{"compound": "In8Pb2AsP3", "space_group": "Pm, no. 6", "method": "r2SCAN meta-GGA", "bulk modulus K [GPa]": 51}
{"compound": "Ag4C4N4Te3S", "space_group": "Pm", "method": "DFT (PBEsol)", "average volume per atom [Å3/atom]": 24.0}
{"compound": "CaIrGaSn", "space_group": "Cmc21", "system": "at 1 GPa", "method": "HSE06 hybrid DFT", "average volume per atom [Å3/atom]": 20.4}
{"compound": "CdBi2O4", "space_group": "C2/m, no. 12", "method": "DFT (PBEsol)", "mh* (harmonic average over directions) [m₀]": 0.964, "modulus of rigidity (Hill average) [GPa]": 22.53, "VRH Young's modulus [GPa]": 59.53, "ν_VRH": 0.321, "polycrystalline longitudinal elastic wave velocity vl [km/s]": 3.082}
{"compound": "MnNiGe4", "space_group": "P4/mmm, no. 123", "method": "PET-OMat-S (machine-learned potential)", "E_form [eV/atom]": -0.05}
{"compound": "BaSrRhH5", "space_group": "Imm2, no. 44", "system": "+1.2% uniaxial strain along [100]", "method": "r2SCAN meta-GGA", "mh* (harmonic average over directions) [m₀]": 1.754, "total energy per atom referenced to zero strain [meV/atom]": 0.232, "applied uniaxial stress (σ > 0 for tension) [GPa]": 0.552}
{"compound": "Ba3Bi2As4", "space_group": "C2/c, no. 15", "system": "on the lattice of Ba3Bi2P4", "method": "DFT (PBEsol)", "mean nearest-neighbour distance [Å]": 2.848, "average first-shell bond length around the As site [Å]": 2.725}
{"compound": "Ga3Se2S", "space_group": "P3m1, no. 156", "method": "r2SCAN+D3(BJ)", "a-axis lattice constant [Å]": 3.697, "lattice parameter c [Å]": 23.73, "ρ [g cm⁻³]": 4.719, "mean nearest-neighbour distance [Å]": 2.410}
{"compound": "TiTaCr2C4", "space_group": "R-3m, no. 166", "method": "PET-OMat-S (machine-learned potential)", "E_form [eV/atom]": -0.28}
{"compound": "Ti4ZnSiC2", "space_group": "P-6m2", "method": "HSE06 hybrid DFT", "near-Fermi-level density of states (DOS, window half-width ≈ 0.2 eV) [states/eV per atom]": 0.317}
{"compound": "PtPdV6Si4", "space_group": "Pm, no. 6", "method": "mBEEF", "near-Fermi-level density of states (DOS, window half-width ≈ 0.4 eV) [states/eV per atom]": 0.655}
{"compound": "iron oxyfluoride", "space_group": "P41212, no. 92", "method": "HSE03", "remark": "not the ground state", "total magnetic moment per atom [μ_B/atom]": 1.67}